Simulation summary

With rev-vdW-DF2//r2SCAN+rVV10, we obtain for the reaction MoCl5 → MoCl4* + Cl* at a full inhibitor layer of butanal (bound by butanal → C4H7O* + ½ H2; 4.0 per nm²), less one molecule per cell, on clean W(110) (1.48 nm² supercell) (remark: not checked against measurements; other bonds change too; the inhibitors move aside, over an unknown barrier) a transition-state energy (relative to the separated reactants) of -3.27 eV, an activation barrier (from the adsorbed state) of 0.79 eV, a shift of the transition-state energy by the inhibitor (inhibited less uninhibited surface, each at its best site) of 2.87 eV and a reaction energy (from the separated reactants to the adsorbed products) of -3.22 eV. With r2SCAN+rVV10, we obtain for the reaction Ru(cymene)(chd) → C16H21Ru* + H* (by C-H scission; Ru(cymene)(chd) = (1,3-cyclohexadiene)(p-cymene)ruthenium) on clean Pt(111) (1.07 nm² supercell) (remark: this method missed its lab check on barriers; a higher saddle may lie on the way; crowded by its periodic images; its electronic state is in doubt) a transition-state energy (relative to the separated reactants) of -2.46 eV. With r2SCAN+rVV10, we obtain for the reaction Ru(chd)(CO)3 → Ru(CO)3* + chd* (Ru(chd)(CO)3 = tricarbonyl(1,3-cyclohexadiene)ruthenium) on clean Co(0001) (0.84 nm² supercell) (remark: not checked against measurements) a reaction energy (from the separated reactants to the adsorbed products, with the surface annealed) of -2.90 eV. With transition-state theory on HSE06-D3(BJ)//r2SCAN+rVV10, we obtain for the reaction Ru(acac)(CO)2* + H2 → RuH(CO)2* + Hacac on methylated amorphous SiO2 (a model of SiOCH), with 2.8 Si-CH3 and 1.4 OH per nm², carrying the product of O-H* + Ru(acac)2(CO)2 → O-Ru(acac)(CO)2* + Hacac (1.45 nm² cell, gas at 10 Pa) (remark: not checked against measurements; one patch of a glass that a learned potential made; the slab may have a lower form) a log10 of the net rate per site in s⁻¹, ignoring competing reactions (150 °C) of -3.5, a log10 of the net rate per site in s⁻¹, ignoring competing reactions (250 °C) of -2.4, a log10 of the net rate per site in s⁻¹, ignoring competing reactions (350 °C) of -1.7 and a log10 of the net rate per site in s⁻¹, ignoring competing reactions (450 °C) of -1.1. With transition-state theory on optB88-vdW//r2SCAN+rVV10, we obtain for the reaction [C8H17S]* + Hf(NMe2)4 → NMe2* + [C8H17S]Hf(NMe2)3 (Hf(NMe2)4 = tetrakis(dimethylamido)hafnium) at a full inhibitor layer of 1-octanethiol (bound by OctSH → C8H17S* + ½ H2; 5.7 per nm²) on clean Ru(0001) (surface cell area 1.57 nm², p = 10 Pa) (remark: not checked against measurements; an inhibitor lifts off the surface, over an unknown barrier; from a constrained structure, not a true saddle; with estimated vibrations) a log10 of the rate constant of the reaction from the adsorbed state in s⁻¹ (250 °C) of -73.9. With rev-vdW-DF2//r2SCAN+rVV10, we obtain for the reaction MoCl5 → MoCl4* + Cl* at a full inhibitor layer of acetylacetone (enol) (bound by Hacac + OH* → C5H7O2* + H2O; 2.5 per nm²) on amorphous-like RuO$_2$ layer on Ru(0001) with 3.8 surface OH per nm² (modelling Ru's native oxide) (1.57 nm² supercell) (remark: not checked against measurements; its electronic state is in doubt; one patch of a glass that a learned potential made) a transition-state energy (relative to the separated reactants) of -0.89 eV, an activation barrier (from the adsorbed state) of 0.68 eV, a shift of the transition-state energy by the inhibitor (inhibited less uninhibited surface, each at its best site) of 0.86 eV and a reaction energy (from the separated reactants to the adsorbed products) of -1.90 eV. With rev-vdW-DF2//r2SCAN+rVV10, we obtain for the reaction Ru(EtCp)(NC4H4) → C11H12NRu* + H* (by C-H scission, on the surface's metal atoms; Ru(EtCp)(NC4H4) = (ethylcyclopentadienyl)(pyrrolyl)ruthenium) at a full inhibitor layer of bis(dimethylamino)dimethylsilane (bound by SiMe2(NMe2)2 → SiC4H12N* + C2H6N*; 1.1 per nm²) on bare TiN(100) (1.78 nm² cell) (remark: not checked against measurements) a reaction energy (from the separated reactants to the adsorbed products) of 0.82 eV. Calculations on MoO2Cl2 adsorbed on a full inhibitor layer of ethanol (bound by EtOH + OH* → C2H5O* + H2O; 5.9 per nm²), less one molecule per cell, on amorphous HfO2 with 6.7 OH per nm² (1.19 nm² cell) with optB88-vdW//r2SCAN+rVV10 (remark: not checked against measurements; one patch of a glass that a learned potential made) yield a molecular adsorption energy (negative if bound) of -1.09 eV.